Simulation summary

compound; symmetry; system; method; remark; result
Cu2PdO3; #15; -; r2SCAN+U; -; magnetic moment 0.0 μB per atom
CaYbSi; F-43m; -; r2SCAN+rVV10; -; ΔE_f -0.5 eV per atom
Cs2Zn2(SO4)3; #198; -; HSE06; -; "electronic part of the relative permittivity (ε_el) 2.64; min. optical phonon freq. (Γ point) 30 cm^-1; highest zone-centre phonon wavenumber with the longitudinal-optical (LO) correction 1242 cm^-1"
YSc6Se8; #71; -; r2SCAN; -; bulk modulus 76 GPa
MgVS2; #166; temperature: 300; Boltzmann equation in r2SCAN+rVV10; -; "mean ratio of phonon line width to phonon frequency at 300 K (DFT-BTE, r2SCAN) 1.12 %; proportion of κ_L due to wave-like phonon tunnelling at 300 K (Boltzmann equation, r2SCAN) 1.68 %"
(112) BaPbS3 surface; #62; -; r2SCAN; perhaps lowered by a distortion; E_surf 0.1 J m-2
VRe; Pm-3m; -; r2SCAN; -; "shear modulus of elasticity 154 GPa; E 395 GPa"
VSiO(PO4)2; P4/ncc; -; harmonic phonons in HSE06 (with PBEsol+U's Born charges); -; "HSE06 rms displacement of V along one axis at 298 K 0.077 Å; average vibrational frequency of V (HSE06) 351 cm^-1"
aluminum(III) oxide; #36; -; HSE06; -; magnetic moment 0.0 μB per atom
scandium monotelluride; #225; -; r2SCAN+rVV10; -; "shear modulus of elasticity 34 GPa; E 87 GPa"
Hg4ZnAs2I4; #82; -; r2SCAN+rVV10; -; magnetic moment 0.0 μB per atom
Li2Rh2Ta2O9; #165; temperature: 300; Boltzmann equation in PET-MAD, on a structure that the potential relaxed and DFT didn't; -; "mean lattice thermal conductivity κ_L at 300 K (BTE, machine learning potential) 3.67 W m⁻¹ K⁻¹; average isotopically pure lattice thermal conductivity at 300 K (BTE, machine-learning potential) 3.71 W m⁻¹ K⁻¹; mean relative phonon linewidth at 300 K (BTE, machine-learning potential) 5.51 %; relative coherence contribution to the lattice thermal conductivity at 300 K (BTE, machine-learned potential) 16.33 %; relative contribution of four-phonon processes to the scattering of heat-carrying modes at 300 K, from the Boltzmann transport equation with a machine-learned potential 7.4 %; phonon mean free path at which the normalized cumulative κ_L reaches 0.5 (BTE with an MLFF, T = 300 K) 52.4 nm"
W5Re3; #115; -; linear response in r2SCAN; -; electron-phonon mass enhancement parameter λ 1.17
Sr3YO4; I-43m; -; r2SCAN+rVV10; -; mean atomic volume 16 A^3/atom
CdZn2(CN2)3; #22; -; r2SCAN+rVV10; -; mean atomic volume 14 A^3/atom
calcium dioxide; #15; gap: HSE06, wavelength: 589, thickness: 500; r2SCAN; -; calculated Kane parameter E_p for the transition across the lowest direct bandgap 0.03 eV
Ca2Ga2O5; Ima2; -; HSE06; -; mean atomic volume 12 A^3/atom
Ru2TiGe; #123; -; Boltzmann equation in r2SCAN; -; "proportion of κ_L due to wave-like phonon tunnelling at 300 K (Boltzmann equation, r2SCAN) 1.00 %; mean ratio of phonon line width to phonon frequency at 300 K (DFT-BTE, r2SCAN) 0.60 %"
lithium auride; #123; -; PBEsol; -; magnetic moment 0.0 μB per atom
CaCu2SnGeTe4; #1; -; r2SCAN+rVV10; -; ΔE_f -0.5 eV per atom
ordered In0.5Al0.5F2; #26; -; an optimally tuned hybrid with spin-orbit coupling; -; calculated E_gap 4.5 eV
(102) Ba2Pd surface; #141; -; r2SCAN; -; E_surf 0.4 J m-2
Ga3S4; #164; -; r2SCAN; -; "shear modulus of elasticity 16 GPa; E 40 GPa"
In4AsSe; #164; -; r2SCAN; -; ΔE_f -0.3 eV per atom